First-principles data

compound  space group  system  theory  remark  result  lab value
trigonal W$_4$Re$_3$CN$_2$  P3m1  -  r²SCAN  -  computed band gap 0.00 eV  -
hexagonal ZrSe  P6$_3$/mmc  -  HSE06  -  computed band gap 0.00 eV  -
hexagonal Cs$_4$Cu$_6$O$_5$  P-62c  -  r2SCAN+U  -  computed band gap 1.81 eV  -
kyanite (Al$_2$SiO$_5$)  -  temperature: 300  HSE06  -  BTE-calculated κ$_{latt}$ in the direction of easiest heat flow at 300 K (DFT-HSE06) 25.32 W m⁻¹ K⁻¹; directionally averaged lattice thermal conductivity κ$_L$ of the isotopically pure crystal at 300 K from the HSE06 phonon BTE 22.10 W m⁻¹ K⁻¹; four-phonon scattering fraction for heat-carrying phonons at 300 K (BTE, HSE06) 2.2 %; HSE06 BTE mean free path Λ$_{50}$ at 50% thermal conductivity accumulation at 300 K 81.8 nm; κ$_L$ along a at 300 K (HSE06, BTE) 20.41 W m⁻¹ K⁻¹; BTE-calculated LTC along the b axis at 300 K using HSE06 22.87 W m⁻¹ K⁻¹  thermal conductivity = 14.2 W/(m K) (kyanite, polycrystal, 298 K)
LuAgP2S6  P-31c  -  r2SCAN with the gap of HSE06, with independent particles  -  maximum principal long-wavelength index of refraction 2.53; Wemple–DiDomenico oscillator energy 6.3 eV  -
trigonal Zr$_4$Mo$_4$Ge$_3$C$_5$  P-3m1  -  PBEsol  -  total magnetic moment per atom 0.00 μB per atom  -
rhombohedral AlTi$_4$N$_5$  R-3m  -  LDA  -  crystal density 5.38 g/cc; formation energy with respect to competing phases 42 meV atom⁻¹; electronic density of states at the Fermi level N(E$_F$) 0.31 per eV per atom  -
monoclinic Y$_2$HfO$_5$  C2/c  -  r²SCAN  -  rigidity modulus 47 GPa; E-modulus 121 GPa  -
orthorhombic Li$_2$Rh$_2$H$_3$ (110) surface  Cmmm  -  r²SCAN  -  surface formation energy 1.24 J m-2  -
orthorhombic NaK₂TeSe₂Cl(013)  Amm2  -  r2SCAN+rVV10  may be polar  surface formation energy 0.35 J m-2  -
La3Ag  R-3c  -  r2SCAN+rVV10  -  E$_{form}$ -0.05 eV/atom  -
monoclinic Se$_2$S  C2  -  r²SCAN  -  rigidity modulus 7 GPa; E-modulus 18 GPa  -